When Sr2AlGeAs (space group P21/m) is calculated with OFR2, the computed energy gap is 0.26 eV.
When a neutral N vacancy (site 3 of 3) in TaW4N5 (space group P-6m2) (40-atom cell) is calculated with r2SCAN, the average nearest-neighbor outward relaxation at the defect site is -0.047 angstrom and the displacement d$_{max}$ of the most displaced host atom is 0.091 angstrom.
When the Ti$_{\mathrm{Hf}}$ defect (next to 5 Hf, 4 Rh and 4 Zr) in tetragonal Hf$_3$ZrRh$_2$ intermetallic (space group P4mm) (1-in-12 replacement) is calculated with r2SCAN, the unit-cell edge length a is 3.247 angstrom, the lattice parameter c is 10.56 angstrom, the avg. dopant–NN distance (13 neighbors) is 3.033 angstrom and the change in cell volume per atom is -1.069 %.
When the neutral V$_{\mathrm{Rh}}$ defect in tetragonal rhodium palladium nickel germanide (RhPdNi$_2$Ge$_2$) (space group P4mm) (24-atom supercell) is calculated with PBEsol, the DOS near E$_F$ (about ±0.4 eV) is 0.373 states/eV per atom.